Simulation summary

P4mm KNbO₃(001) ferroelectric capacitor with NiO₂-terminated LaNiO₃(001) top and bottom electrodes in short circuit, 17 cation planes thick, ending in KO, cubic perovskite LaNiO3 strained to fit the film, abrupt single-domain model, at the interface that the polarization points away from by r2SCAN+rVV10 (remark: not checked against measurements) -> areal density of contacts between potassium in the film and nickel in the electrode 25.4 per nm², shortest K(film)–Ni(electrode) distance 3.31 Å, average K–Ni contact length (K in the film, Ni in the electrode) 3.31 Å, areal density of contacts between potassium in the film and lanthanum in the electrode 6.3 per nm², shortest K(film)–La(electrode) distance 3.61 Å, average K–La contact length (K in the film, La in the electrode) 3.61 Å